| Compound | Space group | System | Theory | Remark | Result | expt. |
|---|---|---|---|---|---|---|
| hexagonal scandium gold silicide (ScAuSi) | No. 189 | - | DFT (PBEsol) | - | ΔHf -0.84 eV/atom | - |
| cubic spinel zinc indate | - | - | SevenNet-0 (machine-learned potential) | - | longitudinal sound speed in the polycrystalline material 5.566 km s⁻¹; aggregate shear-wave velocity VS 2.730 km s⁻¹; elastic Debye temperature θD 385.7 K | - |
| monoclinic indium gallium selenide (InGaSe₂) | No. 6 | - | CHGNet 0.3.0+D3(BJ) (machine-learned potential) | - | average volume per atom 26.0 Å^3/atom | - |
| cubic intermetallic HfTiW₄ | No. 216 | - | DFT (PBE) | - | DOS within ~0.4 eV of EF 0.485 states/eV per atom | - |
| hexagonal osmium | No. 194 | (10-11) surface plane, 12.5 Å thick layer | DFT (PBE) | - | work function 5.24 eV | Os (hcp, P63/mmc): work function 5.93 eV |
| monoclinic WNbS₂Se₂ | No. 6 | - | PBE+D3(BJ) | - | ΔHf -0.86 eV/atom | - |
| rhombohedral GeBi₂Te₄ | No. 166 | sheet, 1 layer thick | DFT (LDA) | - | ionization potential (IP) 5.32 eV | - |
| trigonal niobium rhenium silicide (NbReSi) | No. 157 | neutral rhenium monovacancy, calculated in a cell of 27 atoms | optB88-vdW | - | DOS within ~0.4 eV of EF 0.487 states/eV per atom | - |
| tetragonal HZO | No. 115 | neutral copper interstitial defect, 24-atom cell, chemical potentials of the pure elements | DFT (r2SCAN) | doubtful: it includes the strain energy of another functional's geometry | E_form 6.37 eV | - |
| 2H-WTe2 | P63/mmc | sheet, 2 layers | revPBE | - | me* 0.47 mₑ | - |
| orthorhombic intermetallic NbMo₂ | No. 69 | - | PET-MAD-S 1.6 (machine-learned potential) | - | lowest zone-centre optic mode frequency (negative when imaginary) 121.7 cm-1 | - |
| Bi₂Sb₂SeTe₂S₃ | - | sheet | revPBE+D3(BJ) | - | electron affinity χ 4.82 eV | - |